Simulation summary

With r²SCAN+rVV10, we obtain for the gallium zirconium iodide Ga2ZrI6 (#148) (at 300 K) a force from third-order IFCs as % of that from second-order IFCs at classical thermal displacements of 23, a 100 × τ_4ph⁻¹/τ_total⁻¹ for heat-carrying modes of 16 and a Wigner coherence term as a percentage of total κL of 18.